Computed values

- gaseous Fe(CO)(NO)⁻, singlet, anion of: carbonyl(nitrosyl)iron: ωB97X-D3(BJ) vibrational zero-point energy 0.374 eV, minimum harmonic frequency ω_min 43 cm⁻¹, highest normal-mode frequency (harmonic) 1890 cm⁻¹
- gaseous Sb4, name: tetraantimony: ωB97X-D3(BJ) vibrational zero-point energy 0.077 eV
- gaseous ScCl3(PH3)⁺, doublet, cation of: trichloro(phosphine)scandium: ωB97X-D3(BJ) vibrational zero-point energy 0.870 eV, minimum harmonic frequency ω_min 35 cm⁻¹, highest normal-mode frequency (harmonic) 2584 cm⁻¹
- gaseous TaOBr⁻, doublet, anion of: bromooxotantalum: ωB97X-D3(BJ) vibrational zero-point energy 0.079 eV